DSH predicts that Mo<sub>2</sub>W<sub>2</sub>Te<sub>5</sub>Se<sub>3</sub> (Pm) has a calculated band gap of 1.23 eV.
rigid-ion Morse (force field) gives ordered Si<sub>0.5</sub>Ge<sub>0.5</sub>O<sub>2</sub> (P1) (at 6 GPa) a volume per atom of 11.5 A^3/atom.
r2SCAN meta-GGA gives Pb<sub>2</sub>RhRuBa<sub>2</sub> (P-4m2) a volume per atom of 29.9 A^3/atom.
PET-OMat-S (machine-learned potential) predicts that KNaTeBr6 (P312) has a B<sub>0</sub> of 9 GPa.
DFT (PBEsol) gives AgFr<sub>2</sub>AsCl<sub>6</sub> (Fm-3m) (remark: without LO-TO splitting) a highest optical phonon frequency at Γ of 259 cm⁻¹.
DD-r²SCANH predicts that CuAuK<sub>2</sub>Se<sub>2</sub> (C2/m) has a calculated min. direct gap of 3.015 eV.
MACE-MPA-0 (machine-learned potential) gives InPt<sub>2</sub>Mg (I4/mmm) a volume per atom of 16.9 A^3/atom.
r2SCAN meta-GGA gives RbO<sub>2</sub>Cl (Cmcm) (+1% biaxial strain in the (001) plane) an E(ε) − E(0) of 0.506 meV atom⁻¹ and an average in-plane stress (tensile positive) of 0.406 GPa.